SnSi2CGe2 in P3m1, no. 156
functional: DFT (PBEsol)
bulk modulus: 90 GPa

4H-BaRuO3 in P63/mmc, neutral Ru vacancy, 40-atom cell, from the pure elements
functional: PET-OMat-S (machine-learned potential)
defect formation energy: 1.18 eV

rhodium(IV) oxide (110) in P42/mnm, no. 136, 12.7 Å thick
functional: DFT-LDA
work function: 6.80 eV

elemental silicon (111), 9.5 Å thick hydrogen-passivated film
functional: DFT-LDA
surface energy relative to the bulk and H2 molecules: 0.115 J/m²

MnNbC2 (manganese niobium carbide) in P63/mmc, no. 194, (10-10) surface plane, 12.2 Å thick
functional: DFT (PBEsol)
remark: doubtful
mean distance to the nearest neighbour: 2.031 Å
distance between the film's outermost nuclei: 10.90 Å
shortest distance between two atoms: 1.951 Å

intermetallic Cu3Zn in P-6m2, no. 187
functional: DFT (PBE)
calculated band gap: 0.00 eV

CaZn2Sb2 in P-3m1, (10-11) surface, 3.5 Å film
functional: SevenNet-0 (machine-learned potential)
surface energy: 0.34 J/m2

rock-salt scandium(III) nitride (001), 13.5 Å thick
functional: LDA (VWN)
remark: doubtful: it includes the strain energy of another functional's geometry
surface energy: 1.53 J/m2